ωB97M-V//r2SCAN+rVV10 gives the reaction Hf(acac)* + 3 F* → Hf vacancy + HfF3(acac)(g) at a top Hf atom (originally bonded to 6 F) on amorphous form of HfF₄ (cell area 1.39 nm²) (remark: not checked against measurements; one site of one small amorphous model) an energy to desorb the etch product of 3.68 eV. r2SCAN+rVV10 gives the reaction Zr* + 4 F* → ZrF4(g) at the added Zr atom (originally bonded to 6 F) on β-ZrF₄(100) + 1 ZrF₄ unit (cell area 1.54 nm²) (remark: not checked against measurements) an energy to desorb the etch product of 2.04 eV. r2SCAN+rVV10 gives the reaction Zr(NH3)* + 4 F* → Zr vacancy + ZrF4(NH3)(g) at a top Zr atom (originally bonded to 6 F) on (100)-oriented β-ZrF₄ surface (cell area 1.54 nm²) (remark: not checked against measurements) an energy to desorb the etch product of 3.99 eV. ωB97M-V//r2SCAN+rVV10 gives the reaction InI2* + F* → In vacancy + InFI2(g) at a top In atom (originally bonded to 3 O and 3 F) on surface-fluorinated bixbyite In₂O₃(111) (F coverage: 3.4 atoms/nm²) (cell area 1.78 nm²) (remark: not checked against measurements; a state may be metastable) an energy to desorb the etch product of 5.75 eV. HSE06-D3(BJ)//r2SCAN+rVV10 gives the reaction Al(SCH3)* + 2 F* → Al vacancy + AlF2(SCH3)(g) at a top Al atom (originally bonded to 5 F) on α-AlF3(01-12) at its fivefold site (1.92 nm² cell) (remark: not checked against measurements) an energy to desorb the etch product of 5.25 eV. ωB97M-V//r2SCAN+rVV10 gives the reaction Ni(NMe3)2* + 2 Cl* → Ni vacancy + NiCl2(NMe3)2(g) at a top Ni atom (originally bonded to 5 Cl) on NiCl₂(10-14) surface (cell area 1.44 nm²) (remark: not checked against measurements) an energy to desorb the etch product of 2.06 eV. r2SCAN+rVV10 gives the reaction Al(CH3)* + 2 F* → Al vacancy + AlF2(CH3)(g) at a top Al atom (originally bonded to 2 O and 2 F) on amorphous Al₂O₃ with 7.2 F/nm² (cell area 1.11 nm²) (remark: not checked against measurements; one patch of a glass that a learned potential made; the surface is metastable, as it has a lower form) an energy to desorb the etch product of 3.18 eV. HSE06-D3(BJ)//r2SCAN+rVV10 predicts that the reaction Ga(acac)3* → Ga vacancy + Ga(acac)3(g) at a top Ga atom (originally bonded to 5 F) on amorphous GaF3 (1.39 nm² cell) (remark: not checked against measurements; a state may be metastable; crowded by its periodic images; one site of one small amorphous model) has an energy to desorb the etch product of 2.58 eV.